Crystal	Space group	System	Functional	Remark	Bulk modulus B [GPa]	experiment
orthorhombic ordered Mg0.75Zn0.25F2	Pmmm, orthorhombic	-	SevenNet-l3i5+D3(BJ) (machine-learned potential)	-	94	-
LaLuS3	C2/m	-	MACE-MPA-0 (machine-learned potential)	-	62	-
cubic CoNiCuAl	F-43m, cubic	-	MACE-MPA-0 (machine-learned potential)	not the ground state	165	-
monoclinic WMoS2Se2	Pm, monoclinic	-	GFN1-xTB (tight binding)	-	54	-
monoclinic Zn2Hg2SeTe3	Pm, monoclinic	-	Stillinger-Weber (force field)	-	52	-
tetragonal KNa2AsO4	I-42m, tetragonal	on the lattice of KAg2AsO4	GGA-PBEsol	-	41	-
hexagonal ordered Mg0.2Cd0.8O	P63mc, hexagonal	-	SevenNet-l3i5 (machine-learned potential)	-	99	-
hexagonal LuLaIr6B4	P6/mmm, hexagonal	-	PET-OMat-S (machine-learned potential)	-	242	-
rhombohedral FeCo3Ni	R3m, rhombohedral	-	MEAM (force field)	-	198	-
9R lithium metal	R-3m, rhombohedral	-	PBE+D3	-	15	Li (Im-3m): bulk modulus 11.1 GPa (293 K)
cubic ordered K0.5Rb0.5Au	Fm-3m, cubic	-	PET-OMAD-S (machine-learned potential)	-	18	-
tetragonal Sr2HfZrO6	P4/mmm, tetragonal	-	MACE-MPA-0 (machine-learned potential)	-	160	-
Cu2InGaO4	P-3m1	-	GGA-PBEsol	-	145	-
Pb	Fm-3m	-	PET-OMat-S (machine-learned potential)	-	41	bulk modulus 46 GPa (fcc, 298 K)
monoclinic MgInS2I	P2/m, monoclinic	-	PET-MAD-S 1.6 (machine-learned potential)	-	34	-
rhombohedral ZrSi5N8	R-3m, rhombohedral	-	SevenNet-l3i5+D3(BJ) (machine-learned potential)	-	270	-
tetragonal Sr2RuO2S2	I4/mmm, tetragonal	-	MACE-MPA-0 (machine-learned potential)	-	86	-
trigonal NbMo2	P-3m1, trigonal	-	PET-OMat-S (machine-learned potential)	-	226	-
monoclinic ordered Ta0.125Nb0.875C	P2/m, monoclinic	-	MACE-MPA-0 (machine-learned potential)	-	341	-
SnSi5Ge6	C2	-	r²SCAN	-	78	-
trigonal CuAl3	P-3m1, trigonal	-	EAM (force field)	-	84	-
CSi2	P3m1	-	GGA-PBE	-	133	-
tetragonal ordered Sc0.75Ga0.25N	P4/mmm, tetragonal	on the lattice of Sc3InN4	GGA-PBEsol	-	158	-
Tl2CO	P3m1	-	SevenNet-l3i5 (machine-learned potential)	-	68	-